compound & case & functional & remark & energy of B in the substitutional position above its ground-state configuration there [eV] & interstitial B energy relative to the most stable B site there [eV] \\
\hline
boron interfacial diffusion at the coincidence-lattice interface of W(110) against N-terminated TiN(111) & coincidence-site match of 14:13 surface cells, θ = 0.8°, TiN strain 0.8%, -2.2% & PBEsol & the same calculation in r2SCAN missed its lab check; an idealized interface & 0.72 & 0.00 \\
B diffusion along the Σ13 (510)[001] symmetric tilt grain boundary in bcc W & - & RPBE & the same calculation in r2SCAN missed its lab check & 2.49 & 0.00 \\
B diffusion along the coherent interface of Rh(111) with Ru(0001) & 1:1 surface cells in registry, relative rotation 0°, ruthenium strained by -0.6% and -0.6% & PBEsol & the same calculation in r2SCAN missed its lab check; an idealized interface & 1.39 & 0.00 \\